Relaxed structures from a DFT study of these cases:
- a 2-atom Sn cluster on monolayer 1T-SnS2
- a single Sn adatom on monolayer 1T-SnS2
- a 3-atom Sn cluster on monolayer 1T-SnS2
- a 4-atom Sn cluster on monolayer 1T-SnS2
- a 5-atom Sn cluster on monolayer 1T-SnS2
- a 6-atom Sn cluster on monolayer 1T-SnS2

They can include metastable forms and reference structures, such as a clean host or a free molecule. Learned potentials proposed many of the starting structures, and made any amorphous part.

A slab (S32Sn19), relaxed in r2SCAN+rVV10:
51
Lattice="14.6212 0 0 7.3106 12.6623 0 0 0 21.4" pbc="T T F"
S 16.448 11.717 1.702
S 7.239 2.177 1.894
S 11.038 2.178 1.894
S 5.467 5.312 2.033
S 12.808 5.312 2.033
S 9.138 5.354 1.977
S 7.325 8.443 2.046
S 10.952 8.443 2.046
S 14.484 8.366 1.968
S 18.413 8.366 1.968
S 12.677 11.569 1.965
S 20.222 11.569 1.964
S 3.65 2.082 2.117
S 14.626 2.082 2.116
S 16.449 5.238 2.065
S 9.139 11.623 2.06
Sn 14.61 12.638 3.156
Sn 18.288 12.638 3.154
Sn 9.139 3.232 3.32
Sn 16.449 9.444 3.281
Sn 5.494 3.24 3.466
Sn 12.782 3.239 3.466
Sn 7.305 6.343 3.518
Sn 10.971 6.343 3.518
Sn 14.637 6.341 3.528
Sn 18.261 6.341 3.528
Sn 5.51 9.476 3.505
Sn 9.138 9.479 3.517
Sn 12.767 9.476 3.506
Sn 7.338 12.629 3.547
Sn 10.939 12.629 3.547
Sn 16.449 3.173 3.583
S 9.138 1.042 4.681
S 5.567 0.994 4.949
S 12.71 0.994 4.947
S 7.346 4.206 4.935
S 10.929 4.205 4.936
S 1.828 1.039 5.039
S 3.692 4.217 5.002
S 14.584 4.217 5.002
S 16.449 7.315 4.984
S 5.491 7.381 4.996
S 9.138 7.366 4.99
S 12.785 7.38 4.997
S 7.331 10.534 5.006
S 10.945 10.534 5.006
S 14.547 10.653 4.955
S 18.351 10.654 4.954
Sn 13.74 12.104 6.907
Sn 19.157 12.107 6.906
Sn 9.137 0.941 7.151

A slab (S32Sn19), relaxed in r2SCAN+rVV10:
51
Lattice="14.6212 0 0 7.3106 12.6623 0 0 0 21.4" pbc="T T F"
S 3.63 2.096 1.981
S 7.334 2.071 1.973
S 10.961 2.069 1.958
S 14.635 2.104 1.989
S 5.46 5.316 1.973
S 9.157 5.287 2.036
S 12.797 5.319 2.002
S 16.442 5.283 2.007
S 11.005 8.423 2.002
S 14.62 8.441 2.027
S 18.266 8.444 2.015
S 7.272 8.458 1.958
S 9.14 11.623 1.989
S 12.796 11.597 2.007
S 16.446 11.597 2.015
S 20.102 11.606 1.993
Sn 5.437 3.139 3.395
Sn 9.177 3.097 3.386
Sn 12.822 3.15 3.434
Sn 7.271 6.399 3.386
Sn 9.139 9.529 3.435
Sn 16.444 3.175 3.477
Sn 10.995 6.348 3.467
Sn 14.626 6.333 3.49
Sn 18.264 6.337 3.476
Sn 12.798 9.5 3.491
Sn 16.444 9.494 3.49
Sn 20.091 9.51 3.472
Sn 14.62 12.649 3.476
Sn 18.282 12.644 3.472
Sn 10.971 12.653 3.478
Sn 21.925 12.658 3.472
S 5.485 1.03 4.948
S 9.145 1.043 4.937
S 12.796 1.033 4.932
S 1.827 1.055 4.93
S 3.635 4.235 4.948
S 7.326 4.229 4.937
S 14.635 4.22 4.946
S 5.476 7.398 4.937
S 7.293 10.565 4.932
S 10.972 10.564 4.946
S 10.981 4.213 4.958
S 9.139 7.403 4.958
S 12.796 7.388 4.964
S 16.451 7.38 4.96
S 14.617 10.557 4.96
S 18.28 10.554 4.954
Sn 9.041 5.22 6.768
Sn 6.334 3.656 7.337
Sn 8.094 4.673 9.293

A slab (S32Sn19, net moment 1 μB), relaxed in r2SCAN+rVV10:
51
Lattice="14.6212 0 0 7.3106 12.6623 0 0 0 21.4" pbc="T T F"
S 7.31 8.431 1.944
S 9.129 11.634 1.94
S 20.114 11.634 1.938
S 3.639 2.113 2.001
S 7.31 2.141 1.956
S 10.983 2.114 1.997
S 14.622 2.137 2.009
S 5.475 5.315 1.967
S 9.145 5.316 1.965
S 12.813 5.283 2.048
S 11.006 8.424 2.003
S 18.236 8.422 2.003
S 12.749 11.592 1.996
S 16.493 11.592 1.994
S 16.429 5.283 2.05
S 14.621 8.421 2.091
Sn 7.311 0.009 3.328
Sn 0 0.001 3.441
Sn 5.473 3.238 3.397
Sn 9.149 3.238 3.394
Sn 5.497 9.493 3.405
Sn 9.124 9.493 3.406
Sn 10.917 12.648 3.418
Sn 18.326 12.649 3.414
Sn 12.803 3.169 3.493
Sn 16.44 3.169 3.495
Sn 7.31 6.345 3.451
Sn 10.975 6.33 3.499
Sn 18.267 6.33 3.501
Sn 12.753 9.461 3.519
Sn 16.489 9.46 3.516
Sn 14.621 6.323 3.558
S 1.831 1.039 4.931
S 5.444 1.038 4.916
S 9.18 1.038 4.912
S 12.79 1.039 4.928
S 3.679 4.207 4.947
S 7.311 4.213 4.899
S 10.941 4.207 4.944
S 5.504 7.384 4.918
S 9.117 7.383 4.917
S 7.31 10.543 4.89
S 10.867 10.568 4.949
S 18.374 10.569 4.947
S 14.62 4.201 4.992
S 12.773 7.338 5.019
S 16.468 7.34 5.019
S 14.622 10.58 5.105
Sn 12.987 11.933 6.865
Sn 16.261 11.931 6.86
Sn 7.317 0.618 8.792

A slab (S32Sn19), relaxed in PBEsol:
51
Lattice="14.5828 0 0 7.2914 12.629 0 0 0 21.3437" pbc="T T F"
S 20.008 11.655 1.815
S 14.592 2.191 1.924
S 7.385 8.327 1.904
S 18.159 8.368 1.899
S 7.278 2.092 2.041
S 10.926 2.142 1.991
S 5.462 5.228 2.006
S 9.104 5.238 2.014
S 12.757 5.306 1.961
S 16.402 5.319 1.959
S 10.961 8.395 1.988
S 14.544 8.418 1.972
S 9.188 11.524 1.978
S 12.764 11.582 2.036
S 16.39 11.567 2.011
S 3.628 2.075 2.055
Sn 14.577 0.016 3.221
Sn 5.463 9.436 3.182
Sn 10.912 0.031 3.399
Sn 12.753 3.245 3.418
Sn 16.399 3.261 3.404
Sn 9.156 9.393 3.44
Sn 16.353 9.428 3.427
Sn 7.292 0.006 3.535
Sn 5.464 3.15 3.525
Sn 9.099 3.161 3.514
Sn 3.666 6.322 3.469
Sn 7.286 6.294 3.474
Sn 10.927 6.304 3.487
Sn 14.571 6.334 3.462
Sn 12.757 9.464 3.499
Sn 10.967 12.59 3.517
S 12.813 1.049 4.886
S 14.584 4.231 4.934
S 5.483 7.383 4.926
S 16.402 7.364 4.937
S 1.81 1.005 4.958
S 5.46 1.04 5.012
S 9.132 1.064 4.979
S 3.607 4.225 4.961
S 7.285 4.224 4.989
S 10.961 4.212 4.969
S 9.112 7.336 4.967
S 12.772 7.353 4.96
S 10.932 10.489 5.006
S 14.595 10.497 4.973
S 7.298 10.553 4.988
S 18.25 10.583 4.959
Sn 19.948 10.234 6.791
Sn 8.518 12.026 6.838
Sn 13.071 0.597 7.337

A slab (S32Sn19), relaxed in rev-vdW-DF2:
51
Lattice="14.7316 0 0 7.3658 12.7579 0 0 0 21.5616" pbc="T T F"
S 20.204 11.886 1.759
S 14.753 2.227 1.949
S 7.536 8.354 1.909
S 18.294 8.413 1.902
S 11.027 2.191 2.007
S 5.518 5.277 2.04
S 12.884 5.37 2.004
S 16.577 5.379 1.998
S 11.069 8.479 2.045
S 14.707 8.502 2.008
S 9.266 11.63 1.996
S 12.899 11.7 2.047
S 16.541 11.679 2.021
S 3.664 2.1 2.071
S 7.341 2.113 2.059
S 9.203 5.292 2.067
Sn 5.536 9.551 3.138
Sn 14.717 0.013 3.227
Sn 11.025 0.031 3.384
Sn 16.574 3.3 3.434
Sn 12.881 3.281 3.45
Sn 3.713 6.392 3.52
Sn 7.358 6.36 3.536
Sn 14.728 6.401 3.517
Sn 9.228 9.484 3.505
Sn 16.55 9.52 3.464
Sn 12.897 9.559 3.531
Sn 11.077 12.71 3.533
Sn 7.364 0.008 3.557
Sn 5.52 3.182 3.556
Sn 9.188 3.194 3.555
Sn 11.038 6.369 3.55
S 12.937 1.043 4.907
S 1.823 1.006 4.985
S 5.513 1.047 5.044
S 9.217 1.074 5.003
S 7.357 4.25 5.044
S 3.639 4.255 5.006
S 11.083 4.25 5.027
S 14.736 4.257 4.985
S 5.53 7.391 5.011
S 9.216 7.401 5.047
S 12.904 7.424 5.022
S 16.579 7.441 4.999
S 11.065 10.595 5.038
S 14.747 10.613 5.003
S 18.324 10.749 5.045
S 7.422 10.691 5.118
Sn 20.062 10.196 6.795
Sn 8.603 12.215 6.946
Sn 13.123 0.533 7.357

A slab (S32Sn19), relaxed in PBEsol:
51
Lattice="14.5828 0 0 7.2914 12.629 0 0 0 21.3437" pbc="T T F"
S 7.32 2.042 1.921
S 3.602 2.079 1.944
S 10.946 2.062 1.937
S 5.429 5.319 1.921
S 7.259 8.448 1.937
S 14.6 2.102 1.982
S 9.15 5.283 2.022
S 12.76 5.313 2.009
S 16.388 5.272 1.994
S 10.981 8.393 2.009
S 14.574 8.415 2.026
S 18.213 8.425 1.995
S 9.12 11.594 1.982
S 12.76 11.557 1.994
S 16.403 11.56 1.994
S 20.054 11.579 1.972
Sn 5.418 3.128 3.317
Sn 9.156 3.079 3.35
Sn 12.792 3.143 3.44
Sn 7.245 6.39 3.35
Sn 9.117 9.507 3.44
Sn 16.403 3.168 3.474
Sn 10.967 6.331 3.49
Sn 14.588 6.317 3.503
Sn 18.214 6.322 3.458
Sn 12.764 9.475 3.503
Sn 16.4 9.469 3.485
Sn 20.035 9.488 3.457
Sn 10.946 12.621 3.474
Sn 14.582 12.614 3.459
Sn 18.234 12.607 3.457
Sn 21.869 12.626 3.465
S 9.118 1.042 4.923
S 12.759 1.028 4.931
S 1.824 1.053 4.93
S 5.484 1.055 4.943
S 3.655 4.222 4.943
S 7.288 4.208 4.878
S 5.46 7.376 4.923
S 7.27 10.537 4.931
S 10.929 4.198 4.98
S 14.604 4.206 4.963
S 9.1 7.366 4.979
S 12.764 7.37 4.989
S 16.419 7.36 4.969
S 10.944 10.544 4.963
S 14.583 10.539 4.968
S 18.235 10.527 4.952
Sn 8.962 5.174 6.686
Sn 6.186 3.572 7.142
Sn 7.909 4.567 9.177

A slab (S32Sn19), relaxed in rev-vdW-DF2:
51
Lattice="14.7316 0 0 7.3658 12.7579 0 0 0 21.5616" pbc="T T F"
S 7.399 2.064 1.948
S 5.486 5.376 1.948
S 3.64 2.103 1.968
S 11.054 2.079 1.959
S 14.745 2.12 1.999
S 9.24 5.334 2.041
S 16.561 5.327 2.019
S 12.892 5.362 2.024
S 7.327 8.534 1.959
S 11.091 8.485 2.024
S 18.399 8.514 2.027
S 9.209 11.709 1.998
S 12.892 11.678 2.019
S 16.573 11.678 2.027
S 20.255 11.694 2.001
S 14.732 8.505 2.054
Sn 9.252 3.109 3.388
Sn 5.473 3.16 3.357
Sn 7.319 6.457 3.387
Sn 12.922 3.17 3.47
Sn 16.566 3.198 3.503
Sn 11.08 6.398 3.503
Sn 14.737 6.38 3.532
Sn 18.401 6.387 3.499
Sn 9.206 9.606 3.469
Sn 12.895 9.572 3.533
Sn 16.57 9.567 3.533
Sn 20.24 9.586 3.5
Sn 11.052 12.749 3.503
Sn 14.731 12.742 3.498
Sn 18.422 12.737 3.5
Sn 22.092 12.754 3.499
S 7.371 4.256 4.949
S 5.532 1.05 4.986
S 9.212 1.049 4.978
S 12.895 1.034 4.984
S 1.842 1.064 4.976
S 3.675 4.266 4.986
S 11.053 4.25 5.018
S 14.752 4.251 5.003
S 9.206 7.448 5.019
S 12.888 7.44 5.025
S 16.582 7.431 5.019
S 5.516 7.453 4.978
S 7.343 10.649 4.984
S 14.727 10.646 5.02
S 18.425 10.639 5.01
S 11.057 10.65 5.002
Sn 9.071 5.238 6.774
Sn 6.256 3.612 7.247
Sn 8.011 4.626 9.306

A slab (S32Sn20), relaxed in r2SCAN+rVV10:
52
Lattice="14.6212 0 0 7.3106 12.6623 0 0 0 21.4" pbc="T T F"
S 18.342 8.309 1.899
S 7.338 8.406 1.929
S 9.148 11.673 1.937
S 3.631 2.103 2.004
S 14.627 2.143 1.965
S 16.402 5.239 1.965
S 5.46 5.28 2.015
S 12.8 5.277 2.017
S 11.014 8.389 2.006
S 14.494 8.368 1.982
S 12.811 11.617 2.024
S 20.09 11.662 1.974
S 16.465 11.757 2.04
S 7.336 2.106 2.078
S 10.951 2.138 2.059
S 9.182 5.279 2.051
Sn 20.068 9.481 3.243
Sn 9.198 9.537 3.304
Sn 14.63 0.083 3.381
Sn 7.31 6.276 3.403
Sn 18.178 6.278 3.407
Sn 16.376 9.458 3.437
Sn 3.679 0.017 3.462
Sn 10.952 0.059 3.51
Sn 1.829 3.162 3.465
Sn 5.478 3.151 3.518
Sn 12.796 3.177 3.502
Sn 11.039 6.296 3.499
Sn 14.616 6.325 3.496
Sn 12.809 9.513 3.503
Sn 14.624 12.659 3.54
Sn 9.133 3.161 3.559
S 7.321 10.539 4.783
S 1.808 1.039 4.919
S 12.83 1.028 4.948
S 3.629 4.246 4.944
S 14.632 4.212 4.947
S 5.502 7.43 4.869
S 9.098 7.42 4.923
S 10.934 10.552 4.907
S 5.469 1.036 4.986
S 9.148 1.062 5.028
S 10.955 4.245 5
S 7.336 4.278 4.989
S 16.462 7.229 4.976
S 12.779 7.383 4.981
S 14.514 10.606 5.014
S 18.451 10.552 4.979
Sn 7.549 10.436 7.272
Sn 5.742 7.769 7.358
Sn 19.168 10.584 7.432
Sn 8.756 7.716 7.451

A slab (S32Sn20), relaxed in r2SCAN+rVV10:
52
Lattice="14.6212 0 0 7.3106 12.6623 0 0 0 21.4" pbc="T T F"
S 3.65 2.228 1.948
S 12.893 11.544 1.948
S 9.072 11.569 1.886
S 14.624 2.154 1.968
S 5.448 5.293 2.015
S 12.758 5.255 2.025
S 16.476 5.307 1.971
S 11.005 8.422 1.968
S 14.661 8.449 1.971
S 18.27 8.438 2.001
S 7.25 8.47 2.004
S 20.098 11.541 2.005
S 16.446 11.568 2.015
S 7.284 2.095 2.098
S 10.931 2.138 2.058
S 9.145 5.232 2.058
Sn 3.675 0.012 3.192
Sn 14.569 0.036 3.336
Sn 9.143 9.433 3.335
Sn 16.437 3.267 3.405
Sn 12.875 9.436 3.405
Sn 10.961 0.001 3.531
Sn 5.474 3.245 3.487
Sn 12.773 3.175 3.502
Sn 7.309 6.327 3.531
Sn 10.964 6.308 3.502
Sn 14.622 6.332 3.486
Sn 18.272 6.352 3.498
Sn 16.464 9.483 3.499
Sn 20.036 9.457 3.482
Sn 14.685 12.615 3.486
Sn 9.132 3.162 3.557
S 1.836 1.052 4.807
S 10.967 10.56 4.807
S 5.435 1.027 4.93
S 7.372 10.587 4.908
S 9.095 1.063 5.018
S 12.873 1.066 4.957
S 3.622 4.215 4.958
S 7.296 4.179 5.018
S 10.966 4.221 5.005
S 14.649 4.178 4.953
S 5.451 7.428 4.996
S 12.771 7.432 4.953
S 16.476 7.402 4.976
S 9.188 7.45 4.957
S 14.6 10.526 4.958
S 18.296 10.504 4.997
Sn 1.848 0.791 7.307
Sn 10.749 10.7 7.307
Sn 7.738 10.798 7.438
Sn 4.863 0.697 7.458

A slab (S32Sn20, net moment 0.3 μB), relaxed in r2SCAN+rVV10:
52
Lattice="14.6212 0 0 7.3106 12.6623 0 0 0 21.4" pbc="T T F"
S 18.334 8.32 1.886
S 7.345 8.413 1.919
S 9.149 11.664 1.933
S 3.651 2.111 2.006
S 14.617 2.151 1.963
S 16.395 5.241 1.961
S 5.459 5.261 2.012
S 9.177 5.272 2.045
S 12.806 5.266 2.018
S 11.01 8.393 2
S 14.507 8.369 1.985
S 12.807 11.614 2.02
S 20.088 11.67 1.967
S 16.472 11.753 2.032
S 7.322 2.114 2.078
S 10.958 2.142 2.057
Sn 20.066 9.484 3.234
Sn 9.2 9.535 3.301
Sn 14.63 0.084 3.382
Sn 7.306 6.279 3.395
Sn 18.175 6.287 3.406
Sn 16.38 9.46 3.448
Sn 3.68 0.014 3.463
Sn 10.952 0.057 3.507
Sn 1.828 3.165 3.465
Sn 5.478 3.152 3.515
Sn 12.795 3.176 3.506
Sn 11.039 6.294 3.498
Sn 14.617 6.326 3.501
Sn 12.812 9.51 3.507
Sn 14.627 12.652 3.541
Sn 9.133 3.158 3.563
S 7.332 10.53 4.781
S 1.813 1.039 4.923
S 3.645 4.237 4.942
S 5.505 7.43 4.87
S 9.092 7.43 4.918
S 10.927 10.549 4.91
S 12.824 1.036 4.951
S 5.468 1.054 4.984
S 9.154 1.059 5.035
S 10.962 4.238 5.009
S 14.625 4.208 4.954
S 7.311 4.27 4.987
S 16.453 7.234 4.989
S 12.781 7.381 4.987
S 14.513 10.601 5.028
S 18.452 10.553 4.985
Sn 7.542 10.425 7.274
Sn 8.754 7.701 7.449
Sn 5.74 7.759 7.361
Sn 19.158 10.57 7.435

A slab (S32Sn20), relaxed in r2SCAN+rVV10:
52
Lattice="14.6212 0 0 7.3106 12.6623 0 0 0 21.4" pbc="T T F"
S 7.359 2.067 1.944
S 5.482 5.316 1.912
S 3.601 2.066 1.96
S 11.016 2.075 1.951
S 14.58 2.08 1.963
S 9.171 5.265 1.969
S 12.793 5.285 2.02
S 16.418 5.263 1.981
S 7.297 8.486 2.013
S 18.292 8.483 2.011
S 9.112 11.583 2.019
S 16.48 11.582 2.006
S 20.106 11.622 1.986
S 10.966 8.462 2.061
S 14.616 8.462 2.058
S 12.788 11.639 2.08
Sn 5.485 3.149 3.225
Sn 9.234 3.12 3.383
Sn 16.355 3.122 3.404
Sn 7.368 6.367 3.356
Sn 18.225 6.368 3.36
Sn 12.791 3.164 3.473
Sn 10.982 6.337 3.507
Sn 14.6 6.339 3.506
Sn 9.14 9.497 3.538
Sn 16.446 9.5 3.526
Sn 20.106 9.584 3.484
Sn 10.891 12.623 3.484
Sn 14.696 12.623 3.467
Sn 18.298 12.657 3.481
Sn 21.911 12.656 3.49
Sn 12.79 9.501 3.555
S 3.678 4.211 4.821
S 7.292 4.212 4.818
S 9.154 1.075 4.94
S 5.487 1.155 4.931
S 10.95 4.2 4.945
S 14.627 4.206 4.95
S 5.487 7.322 4.934
S 1.81 1.073 4.958
S 12.79 1.06 4.958
S 9.114 7.357 4.966
S 12.792 7.378 5.008
S 16.473 7.362 4.96
S 7.304 10.559 4.996
S 10.955 10.572 5.02
S 14.633 10.576 5.008
S 18.28 10.559 4.987
Sn 3.865 4.274 7.325
Sn 7.051 4.282 7.322
Sn 5.466 1.717 7.463
Sn 5.456 6.823 7.468

A slab (S32Sn20), relaxed in r2SCAN+rVV10:
52
Lattice="14.6212 0 0 7.3106 12.6623 0 0 0 21.4" pbc="T T F"
S 9.138 5.276 1.875
S 3.63 2.096 2.044
S 7.26 2.104 1.953
S 11.015 2.104 1.951
S 14.647 2.096 2.042
S 5.452 5.236 1.953
S 12.824 5.237 1.952
S 14.486 8.364 1.971
S 18.41 8.364 1.971
S 7.33 8.487 1.951
S 10.947 8.487 1.952
S 9.139 11.636 2.042
S 20.121 11.617 2.049
S 16.448 11.762 1.971
S 16.449 5.257 2.051
S 12.777 11.617 2.051
Sn 16.449 9.497 3.285
Sn 7.299 0.067 3.444
Sn 10.977 0.067 3.441
Sn 9.138 3.189 3.359
Sn 3.707 6.288 3.444
Sn 7.331 6.319 3.359
Sn 10.945 6.319 3.359
Sn 14.569 6.288 3.443
Sn 5.547 9.473 3.441
Sn 12.73 9.473 3.443
Sn 0.012 0.007 3.529
Sn 3.644 0.007 3.53
Sn 1.827 3.152 3.53
Sn 5.478 3.163 3.473
Sn 12.798 3.163 3.47
Sn 9.138 9.502 3.47
S 9.139 1.151 4.923
S 7.34 4.238 4.869
S 10.937 4.237 4.867
S 5.566 7.339 4.923
S 12.711 7.339 4.923
S 9.138 7.353 4.867
S 1.827 1.055 5.012
S 5.483 1.083 4.967
S 12.794 1.083 4.965
S 3.679 4.207 4.967
S 14.597 4.207 4.966
S 7.335 10.538 4.965
S 10.941 10.537 4.966
S 16.449 7.223 5.13
S 14.48 10.634 5.13
S 18.418 10.634 5.127
Sn 14.778 8.532 6.819
Sn 18.12 8.533 6.816
Sn 16.45 11.426 6.816
Sn 16.452 9.498 9.001

A slab (S32Sn20), relaxed in r2SCAN+rVV10:
52
Lattice="14.6212 0 0 7.3106 12.6623 0 0 0 21.4" pbc="T T F"
S 7.312 2.111 1.879
S 12.744 11.602 1.95
S 3.626 2.071 1.95
S 10.995 2.069 1.951
S 14.621 2.088 2.045
S 12.663 5.2 1.969
S 16.579 5.2 1.97
S 5.502 5.32 1.953
S 9.119 5.323 1.952
S 7.31 8.47 2.043
S 10.947 8.452 2.045
S 14.62 8.592 1.97
S 9.112 11.592 2.039
S 16.496 11.601 1.954
S 20.128 11.593 2.043
S 18.296 8.453 2.05
Sn 14.619 6.33 3.287
Sn 7.31 0.025 3.365
Sn 1.88 3.122 3.44
Sn 12.741 3.119 3.438
Sn 5.505 3.153 3.364
Sn 9.118 3.154 3.364
Sn 3.72 6.308 3.442
Sn 10.901 6.309 3.44
Sn 12.781 9.566 3.438
Sn 16.461 9.563 3.445
Sn 7.31 6.337 3.473
Sn 5.495 9.504 3.531
Sn 9.126 9.503 3.527
Sn 7.31 12.649 3.527
Sn 10.96 12.66 3.466
Sn 18.281 12.659 3.473
S 5.509 1.071 4.871
S 9.112 1.071 4.872
S 3.735 4.176 4.926
S 7.311 4.191 4.872
S 10.888 4.175 4.926
S 14.62 10.643 4.927
S 1.853 1.04 4.964
S 12.77 1.041 4.965
S 5.507 7.373 4.968
S 9.114 7.373 4.966
S 7.313 10.553 5.011
S 10.966 10.581 4.963
S 18.278 10.58 4.969
S 14.622 4.059 5.129
S 12.653 7.467 5.129
S 16.587 7.467 5.131
Sn 12.946 5.368 6.806
Sn 16.291 5.362 6.809
Sn 14.625 8.262 6.808
Sn 14.616 6.328 8.997

A slab (S32Sn20), relaxed in PBEsol:
52
Lattice="14.5828 0 0 7.2914 12.629 0 0 0 21.3437" pbc="T T F"
S 3.588 2.057 1.934
S 7.35 2.058 1.934
S 10.989 2.072 1.939
S 14.53 2.072 1.94
S 5.468 5.304 1.893
S 9.149 5.248 1.96
S 12.759 5.269 2.004
S 16.369 5.251 1.957
S 10.939 8.44 2.041
S 14.579 8.441 2.039
S 7.272 8.464 2
S 18.247 8.467 1.998
S 9.082 11.551 1.994
S 16.438 11.551 1.991
S 20.052 11.589 1.969
S 12.759 11.614 2.066
Sn 5.47 3.138 3.21
Sn 18.172 6.35 3.347
Sn 9.214 3.11 3.385
Sn 16.308 3.111 3.383
Sn 7.348 6.347 3.351
Sn 12.76 3.157 3.467
Sn 10.955 6.324 3.498
Sn 14.562 6.324 3.495
Sn 9.116 9.473 3.522
Sn 12.758 9.479 3.544
Sn 16.402 9.474 3.519
Sn 20.052 9.562 3.483
Sn 10.858 12.589 3.469
Sn 14.663 12.588 3.467
Sn 18.25 12.625 3.473
Sn 21.853 12.624 3.476
S 3.67 4.196 4.816
S 7.265 4.195 4.821
S 1.804 1.073 4.949
S 9.135 1.07 4.948
S 5.468 1.152 4.929
S 10.928 4.193 4.948
S 14.595 4.194 4.946
S 5.467 7.301 4.937
S 12.76 1.058 4.958
S 9.091 7.341 4.963
S 16.429 7.342 4.959
S 12.76 7.361 5.006
S 7.291 10.534 4.992
S 10.923 10.544 5.012
S 14.597 10.543 5.011
S 18.229 10.536 4.988
Sn 3.85 4.285 7.306
Sn 7.039 4.283 7.31
Sn 5.446 1.732 7.429
Sn 5.451 6.814 7.444

A slab (S32Sn20), relaxed in rev-vdW-DF2:
52
Lattice="14.7316 0 0 7.3658 12.7579 0 0 0 21.5616" pbc="T T F"
S 3.621 2.079 1.949
S 7.425 2.079 1.944
S 5.524 5.358 1.903
S 11.105 2.094 1.967
S 14.677 2.095 1.971
S 9.248 5.305 1.98
S 12.89 5.323 2.038
S 16.531 5.305 1.982
S 7.352 8.552 2.02
S 18.429 8.553 2.017
S 9.171 11.667 2.02
S 16.609 11.667 2.013
S 20.257 11.712 1.996
S 11.051 8.525 2.071
S 14.726 8.525 2.069
S 12.888 11.725 2.084
Sn 5.526 3.171 3.23
Sn 9.306 3.143 3.414
Sn 16.476 3.144 3.419
Sn 7.423 6.411 3.377
Sn 18.358 6.413 3.375
Sn 12.89 3.191 3.514
Sn 11.067 6.388 3.542
Sn 14.712 6.389 3.541
Sn 20.257 9.659 3.511
Sn 10.968 12.717 3.497
Sn 14.813 12.716 3.49
Sn 18.436 12.754 3.512
Sn 22.076 12.753 3.518
Sn 9.21 9.569 3.564
Sn 12.889 9.575 3.586
Sn 16.57 9.57 3.557
S 3.71 4.24 4.86
S 7.339 4.238 4.863
S 1.827 1.083 4.998
S 9.222 1.081 4.992
S 12.889 1.068 5.013
S 5.526 1.163 4.962
S 11.032 4.235 5.002
S 14.748 4.237 5.003
S 5.524 7.374 4.976
S 9.182 7.416 5.014
S 16.6 7.418 5.009
S 7.363 10.639 5.042
S 18.416 10.64 5.035
S 12.89 7.437 5.063
S 11.035 10.656 5.064
S 14.746 10.656 5.059
Sn 3.876 4.325 7.379
Sn 7.128 4.319 7.381
Sn 5.5 1.725 7.489
Sn 5.513 6.894 7.508

A slab (S32Sn20), relaxed in PBEsol:
52
Lattice="14.5828 0 0 7.2914 12.629 0 0 0 21.3437" pbc="T T F"
S 7.24 2.099 1.935
S 10.988 2.099 1.934
S 5.438 5.22 1.934
S 12.79 5.22 1.934
S 9.114 5.262 1.866
S 7.313 8.466 1.933
S 10.916 8.466 1.934
S 3.622 2.091 2.024
S 14.607 2.091 2.023
S 16.406 5.237 2.028
S 14.45 8.343 1.957
S 18.361 8.343 1.957
S 9.114 11.605 2.023
S 12.738 11.589 2.028
S 20.073 11.589 2.027
S 16.405 11.73 1.958
Sn 16.405 9.472 3.284
Sn 7.275 0.074 3.425
Sn 10.953 0.074 3.424
Sn 9.114 3.182 3.359
Sn 3.702 6.264 3.424
Sn 7.313 6.302 3.359
Sn 10.915 6.302 3.359
Sn 14.526 6.264 3.424
Sn 5.541 9.448 3.424
Sn 12.688 9.448 3.424
Sn 0.015 0.009 3.517
Sn 3.631 0.009 3.518
Sn 1.823 3.14 3.518
Sn 5.464 3.155 3.465
Sn 12.765 3.155 3.465
Sn 9.114 9.477 3.465
S 9.114 1.135 4.938
S 7.317 4.225 4.876
S 10.911 4.225 4.876
S 5.541 7.326 4.937
S 9.114 7.337 4.876
S 12.688 7.325 4.937
S 1.823 1.052 5.011
S 5.465 1.078 4.964
S 12.763 1.078 4.964
S 3.666 4.195 4.964
S 14.562 4.195 4.964
S 7.315 10.514 4.964
S 10.914 10.514 4.964
S 16.406 7.208 5.115
S 14.444 10.603 5.116
S 18.366 10.603 5.116
Sn 14.728 8.503 6.738
Sn 18.083 8.503 6.738
Sn 16.405 11.409 6.738
Sn 16.406 9.473 8.939

A slab (S32Sn20), relaxed in rev-vdW-DF2:
52
Lattice="14.7316 0 0 7.3658 12.7579 0 0 0 21.5616" pbc="T T F"
S 9.207 5.316 1.894
S 7.311 2.126 1.958
S 11.103 2.126 1.958
S 5.496 5.268 1.958
S 12.918 5.269 1.957
S 16.573 5.284 2.045
S 14.6 8.429 1.97
S 18.546 8.429 1.97
S 7.393 8.553 1.957
S 11.021 8.553 1.957
S 12.863 11.711 2.045
S 20.283 11.71 2.045
S 16.573 11.847 1.97
S 3.659 2.113 2.053
S 14.756 2.113 2.053
S 9.207 11.723 2.052
Sn 16.573 9.569 3.314
Sn 7.348 0.074 3.449
Sn 11.066 0.074 3.448
Sn 9.207 3.215 3.397
Sn 3.738 6.326 3.448
Sn 14.676 6.326 3.448
Sn 7.388 6.366 3.396
Sn 11.027 6.366 3.397
Sn 5.598 9.546 3.448
Sn 12.816 9.547 3.448
Sn 5.519 3.186 3.506
Sn 12.896 3.186 3.506
Sn 9.207 9.575 3.505
Sn 0.015 0.009 3.558
Sn 3.667 0.009 3.558
Sn 1.841 3.172 3.558
S 7.39 4.267 4.927
S 11.025 4.267 4.926
S 9.207 7.414 4.926
S 5.523 1.088 5.012
S 9.208 1.143 4.984
S 12.891 1.088 5.012
S 3.704 4.24 5.013
S 14.711 4.24 5.012
S 5.594 7.402 4.983
S 12.821 7.402 4.983
S 7.388 10.62 5.012
S 11.026 10.62 5.012
S 1.841 1.063 5.063
S 16.573 7.279 5.178
S 14.59 10.713 5.178
S 18.557 10.714 5.177
Sn 14.861 8.58 6.812
Sn 18.283 8.581 6.811
Sn 16.573 11.544 6.811
Sn 16.573 9.57 9.035
